Simulation summary

When Br on Ge's site in zinc-blende GeSi in F-43m is calculated with G0W0 from r2SCAN + r2SCAN relaxation energies (remark: a charge may not be stable; a lower state may be missing; not converged with the cell's size; not checked against measurements), the transition level above valence band (+2/+1) is 0.21 eV.
When a W-on-Zn substitution in ZnInGaO4 in R3m is calculated with r2SCAN with HSE06 band edges (remark: spin-orbit coupling matters here, and is left out; less sure for a partly filled d or f shell; an unsure finite-size correction; the host's gap may be too narrow), the transition level above valence band (+4/+3) is 2.10 eV and the transition level below conduction band (+4/+3) is 0.93 eV.
We ran HSE on a P-on-Si substitution neighboring a missing C atom in 3C-SiC (most stable geometry for each charge state) (remark: not checked against measurements) and found that its transition level above valence band (+1/0) is 2.11 eV, its pressure coefficient of the transition level's height above the valence band (+1/0) is 1 meV/GPa and its pressure coefficient of the transition level's depth below the conduction band (+1/0) is -3 meV/GPa.
When substitutional Na on the Mo site in freestanding 2H-MoS2 monolayer is calculated with HSE (remark: such values missed their lab check), the transition level above valence band (+1/0) is 0.22 eV, the transition level below conduction band (+1/0) is 2.00 eV, the transition level relative to the vacuum level (+1/0) is -6.15 eV, the transition level above valence band (0/-1) is 1.13 eV, the transition level below conduction band (0/-1) is 1.09 eV and the transition level relative to the vacuum level (0/-1) is -5.24 eV.
We ran r²SCAN on a F-on-O substitution neighboring a missing O atom in θ-Al2O3 in C2/m (most stable geometry for each charge state) (remark: its two charges lie on unlike sites or axes; not checked against measurements) and found that its transition level above valence band (0/-1) is 5.16 eV, its pressure coefficient of the transition level's height above the valence band (0/-1) is 12 meV/GPa and its pressure coefficient of the transition level's depth below the conduction band (0/-1) is 33 meV/GPa.
We ran DD-RSH-CAM on interstitial F in tetragonal BaTiO3 in P4mm (remark: the perfect host is probably unstable at 0 K; a lower state may be missing; this method missed its lab check) and found that its transition level above valence band (+1/-1) is 2.89 eV and its transition level below conduction band (+1/-1) is 1.47 eV.
We ran r²SCAN on a Li-on-Zn substitution neighboring a missing Zn atom in zincite (ZnO) (most stable geometry for each charge state) (remark: the pair may not be bound; its two charges lie on unlike sites or axes; not checked against measurements) and found that its transition level above valence band (-2/-3) is 1.13 eV, its pressure coefficient of the transition level's height above the valence band (-2/-3) is 10 meV/GPa and its pressure coefficient of the transition level's depth below the conduction band (-2/-3) is 0 meV/GPa.
We ran DD-RSH-CAM on Sn on Ga's site in CuAu-ordered GaAlAs2 in P-4m2 (an ordered alloy) (remark: not converged with the cell's size; a lower state may be missing; a charge may not be stable; this method missed its lab check) and found that its transition level above valence band (+1/0) is 1.92 eV, its transition level below conduction band (+1/0) is 0.12 eV, its transition level above valence band (0/-1) is 2.00 eV and its transition level below conduction band (0/-1) is 0.03 eV.
We ran r²SCAN on a Ba-on-Hf substitution in m-HfO2 (net magnetization 1 μB (q = -1), 0 μB (q = -2)) (remark: one charge is never the lowest (negative U); this method missed its lab check) and found that its transition level above valence band (-1/-2) is 0.89 eV and its transition level below conduction band (-1/-2) is 3.70 eV.
We ran r2SCAN+rVV10+SOC on CO substituting for Se in freestanding monolayer 2H-MoSe2 (remark: such values missed their lab check) and found that its transition level above valence band (+1/0) is -0.28 eV, its transition level below conduction band (+1/0) is 1.74 eV, its transition level relative to the vacuum level (+1/0) is -5.76 eV, its transition level above valence band (0/-1) is 0.91 eV, its transition level below conduction band (0/-1) is 0.55 eV and its transition level relative to the vacuum level (0/-1) is -4.57 eV.
We ran r2SCAN+rVV10 with HSE06 band edges on a Sc-on-W substitution in 2H-WS2 (remark: less sure for a partly filled d or f shell; a charge may not be stable; an unsure finite-size correction; this method missed its lab check) and found that its transition level above valence band (-2/-3) is 1.57 eV and its transition level below conduction band (-2/-3) is 0.01 eV.
We ran DD-PBE0 on r2SCAN geometries on an additional beryllium atom in the amorphous Si3N4 matrix (cell average, taking the minimum-energy configuration from each cell) (remark: not checked against measurements; a learned potential made the glass; the guest binds to a flaw of the glass in some cells) and found that its transition level above valence band (+2/0) is 2.49 eV.
We ran DD-r2SCAN on a Bi-on-Zr substitution in m-ZrO2 (most stable geometry for each charge state) (remark: not checked against measurements) and found that its transition level above valence band (+1/-1) is 2.44 eV, its pressure coefficient of the transition level's height above the valence band (+1/-1) is 33 meV/GPa and its pressure coefficient of the transition level's depth below the conduction band (+1/-1) is -31 meV/GPa.
When Ti at an interstitial site in GeSi3 in P-4m2 (ordered alloy) is calculated with HSE (remark: a lower state may be missing; less sure for a partly filled d or f shell; a charge may not be stable; this method missed its lab check), the transition level above valence band (+2/+1) is 0.11 eV and the transition level below conduction band (+2/+1) is 0.81 eV.
We ran DD-RSH-CAM on interstitial Pt in alpha-quartz SiO2 in P3221 (remark: a lower state may be missing; spin-orbit coupling matters here, and is left out; less sure for a partly filled d or f shell; the host's gap may be too wide; this method missed its lab check) and found that its transition level above valence band (-2/-4) is 10.57 eV and its transition level below conduction band (-2/-4) is 0.36 eV.
We ran DD-r2SCAN on C on N's site in wurtzite AlN in P63mc (net spin 2 μB at charge +1 and 1 μB at charge 0) and found that its transition level above valence band (+1/0) is 1.19 eV and its transition level below conduction band (+1/0) is 5.46 eV.
We ran r2SCAN+rVV10 on an adatom of Pd on free-standing monolayer 1T-HfS2 (remark: such values missed their lab check) and found that its transition level above valence band (+1/0) is 0.00 eV, its transition level below conduction band (+1/0) is 1.62 eV and its transition level relative to the vacuum level (+1/0) is -6.71 eV.
We ran rev-vdW-DF2 on Cr on W's site beside O on Se's site in free-standing monolayer 2H-WSe2 (remark: its spin or shape changed in this method; such values missed their lab check) and found that its transition level above valence band (0/-1) is 1.39 eV, its transition level below conduction band (0/-1) is 0.21 eV and its transition level relative to the vacuum level (0/-1) is -3.93 eV.
We ran HISS on a Fe-on-Si substitution in β-Si3N4 in P63/m (net magnetization 4 μB (q = 0), 5 μB (q = -1)) (remark: the spin is unsure; may be a broken-symmetry spin state; this method missed its lab check) and found that its transition level above valence band (0/-1) is 1.14 eV and its transition level below conduction band (0/-1) is 5.48 eV.
We ran HSE on a substitutional nitrogen impurity (N_O) in an amorphous oxide of In and Zn in the atomic ratio 1:2 (O site originally coordinated by two Zn at 2.02 and 2.04 Å and two In at 2.09 and 2.16 Å) (remark: a learned potential made the glass; not checked against measurements, and a related check on crystals missed; one site in one model) and found that its transition level above valence band (+1/-1) is 1.63 eV.
We ran DD-RSH-CAM on a Zr-on-Y substitution in C-type Y2O3 (Wyckoff 8a site, 6-fold coordinated by O, mean neighbour distance 2.28 Å) (remark: less sure for a partly filled d or f shell; a lower state may be missing; the host's gap may be too wide; this method missed its lab check) and found that its transition level above valence band (+1/0) is 6.12 eV and its transition level below conduction band (+1/0) is 0.96 eV.
When Ta at an interstitial site in B-Nb2O5 in C2/c is calculated with HSE (remark: a lower state may be missing; spin-orbit coupling matters here, and is left out; less sure for a partly filled d or f shell; a charge may not be stable; the host's gap is unsure; the guest may have taken a host atom's site; this method missed its lab check), the transition level above valence band (+3/+2) is 3.53 eV and the transition level below conduction band (+3/+2) is 0.64 eV.
When an As-on-Ga substitution in wurtzite GaN in P63mc (net magnetization 1 μB (q = +1), 0 μB (q = 0)) is calculated with HISS (remark: one charge is never the lowest (negative U); this method missed its lab check), the transition level above valence band (+1/0) is 2.79 eV and the transition level below conduction band (+1/0) is 1.26 eV. In experiments on GaN (P63mc), the defect level above the valence band is 0.6 eV (for As, donor-like state, approximate value).
When a Ru-on-In substitution in c-In2O3 (Wyckoff 8a site, 6-fold coordinated by O, mean neighbour distance 2.18 Å) is calculated with DD-RSH-CAM (remark: less sure for a partly filled d or f shell; the host's gap may be too wide), the transition level above valence band (+2/+1) is 1.99 eV, the transition level below conduction band (+2/+1) is 1.69 eV, the transition level above valence band (+1/0) is 3.09 eV and the transition level below conduction band (+1/0) is 0.59 eV.
When Au/β-antimonene (adatom on a free-standing monolayer) is calculated with rev-vdW-DF2 (remark: such values missed their lab check), the transition level above valence band (+1/0) is -0.02 eV, the transition level below conduction band (+1/0) is 1.24 eV, the transition level relative to the vacuum level (+1/0) is -4.97 eV, the transition level above valence band (0/-1) is 0.81 eV, the transition level below conduction band (0/-1) is 0.41 eV and the transition level relative to the vacuum level (0/-1) is -4.15 eV.
We ran DD-RSH-CAM on W at an interstitial site in zircon (ZrSiO4) (remark: a lower state may be missing; spin-orbit coupling matters here, and is left out; less sure for a partly filled d or f shell; this method missed its lab check) and found that its transition level above valence band (+5/+3) is 3.60 eV, its transition level below conduction band (+5/+3) is 4.37 eV, its transition level above valence band (+3/+2) is 4.28 eV, its transition level below conduction band (+3/+2) is 3.70 eV, its transition level above valence band (+2/+1) is 5.35 eV and its transition level below conduction band (+2/+1) is 2.62 eV.
When Mn at an interstitial site in rutile TiO2 is calculated with G0W0 from r2SCAN + r2SCAN relaxation energies (remark: a lower state may be missing; less sure for a partly filled d or f shell; a charge may not be stable; an unsure finite-size correction; the host's gap is unsure; a doubtful quasiparticle; not converged with the cell's size; not checked against measurements), the transition level above valence band (+7/+6) is -0.16 eV.
We ran r2SCAN with HSE06 band edges on a substitutional Cu impurity in diamond-cubic Ge (remark: an unsure finite-size correction; spin-orbit coupling matters here, and is left out; less sure for a partly filled d or f shell; this method missed its lab check) and found that its transition level above valence band (-1/-2) is 0.27 eV and its transition level below conduction band (-1/-2) is 0.49 eV. In experiments on Ge (Fd-3m), the defect level above the valence band is 0.33 eV (for Cu, second acceptor level, Cu2-) and the defect level below the conduction band is 0.26 eV (for Cu, acceptor, substitutional, 2-/3-, Hall vs temperature).
When a vacancy of C next to a vacancy of C in C in Fd-3m (in its lowest form at each charge) is calculated with DD-r2SCAN (remark: the spin is unsure), the transition level above valence band (0/-1) is 2.47 eV, the pressure coefficient of the transition level's height above the valence band (0/-1) is -2 meV/GPa and the pressure coefficient of the transition level's depth below the conduction band (0/-1) is 7 meV/GPa.
We ran HSE on O substitutional at the Se site of freestanding single-layer GaSe (remark: depends on the cell's size; the defect holds the carrier little better than the perfect sheet does; such values missed their lab check) and found that its transition level above valence band (-1/-2) is 3.54 eV, its transition level below conduction band (-1/-2) is -0.70 eV and its transition level relative to the vacuum level (-1/-2) is -2.77 eV.
We ran DD-RSH-CAM on a N-on-Se substitution in wurtzite CdSe (remark: spin-orbit coupling matters here, and is left out; a charge may not be stable; a lower state may be missing; this method missed its lab check) and found that its transition level above valence band (+3/+2) is 0.11 eV, its transition level below conduction band (+3/+2) is 1.99 eV, its transition level above valence band (+2/0) is 0.25 eV and its transition level below conduction band (+2/0) is 1.85 eV.
When F on Se's site in free-standing monolayer 1T-SnSe2 is calculated with rev-vdW-DF2 (remark: a shallow level, mostly set by the cell's size; depends on the cell's size; such values missed their lab check), the transition level above valence band (+1/0) is 0.39 eV, the transition level below conduction band (+1/0) is 0.33 eV and the transition level relative to the vacuum level (+1/0) is -5.79 eV.